Simulation summary

compound; symmetry; system; measured; theory; work function [eV]
Ni5SiB2; I4/mcm; (001) surface, no spin; -; r2SCAN meta-GGA; 4.97
Hf3 O1(011̄2) slab; R3̄c; -; -; r2SCAN meta-GGA; 3.75
Cr1 Ir2 Ti1(112) slab; I4/mmm; -; -; r2SCAN meta-GGA; 4.57
B1 O1 Ti3(010) slab; Pnma; -; -; r2SCAN meta-GGA; 3.49
L10 MnGa(201) slab; P4/mmm; -; -; r2SCAN meta-GGA; 4.33
Al1 Os2 Ta1(0001) slab; P3̄m1; -; -; r2SCAN meta-GGA; 4.55
Ge7 Ru3(111) slab; Im3̄m; -; -; r2SCAN meta-GGA; 4.60
Al1 Mn3 Ti2(112̄0) slab; P6₃/mmc; no spin; -; GGA-PBEsol; 4.14
half-Heusler VNiSb(110) slab; -; -; -; r2SCAN+rVV10; 4.50
Fe1 Ni2 Pt2(511) slab; Cmmm; -; -; r2SCAN meta-GGA; 4.99
N7 Zr6(013) slab; Cmcm; -; -; r2SCAN meta-GGA; 3.73
Sb4S3; R-3m; (11-23) surface; -; r2SCAN+rVV10; 4.25
Cr2 Te3(21̄1̄2) slab; P3̄1c; -; -; r2SCAN meta-GGA; 5.12
Hf3Se; Cmcm; (130) surface; -; r2SCAN meta-GGA; 3.85
B3 Ba1 C2 N1(001) slab; C2/c; -; -; r2SCAN meta-GGA; 1.96
Ge1 Si1 Ti1(010) slab; Cmcm; -; -; r2SCAN meta-GGA; 4.16
Cr2 Si2 Th1(112) slab; I4/mmm; -; -; r2SCAN meta-GGA; 4.11
NiPd3Si4; P21/m; (012) surface, no spin; -; r2SCAN meta-GGA; 4.80
Co6RhPt; P4/mmm; (112) surface; -; r2SCAN meta-GGA; 4.97
Co2 Cu1 Pd3 Zn6(011̄4) slab; P3̄m1; -; -; GGA-PBEsol; 4.76
Co3 Fe4 Ni1(211) slab; P4/mmm; -; -; r2SCAN meta-GGA; 4.25
Co4 Mn2 Si1(101̄7) slab; R3̄m; -; -; r2SCAN meta-GGA; 4.82
Cu4 Mg1 Y1(201) slab; Cmmm; -; -; r2SCAN meta-GGA; 3.53
Co1 Cr1 Er1 Si2(100) slab; Cmme; -; -; r2SCAN meta-GGA; 2.96
WC-type VN(112̄2) slab; -; -; VN (Fm-3m): work function = 3.56 eV; r2SCAN meta-GGA; 3.28
Co3 Mn4 Ni1(110) slab; P4/mmm; -; -; r2SCAN meta-GGA; 4.64
Al1 Mn3(100) slab; I4/mmm; -; -; r2SCAN meta-GGA; 4.46
C1 Cr1 Fe1 Mn1(110) slab; Pna2₁; -; -; r2SCAN meta-GGA; 4.33
CoTiN; P4/nmm; (110) surface; -; r2SCAN meta-GGA; 3.71
Fe1 Pd6 Tm1(110) slab; Fm3̄m; -; -; r2SCAN meta-GGA; 4.21
tetragonal W₅Si₃(321) slab; -; -; -; r2SCAN meta-GGA; 4.45
B1 Co2(312) slab; I4/mcm; -; -; r2SCAN meta-GGA; 4.76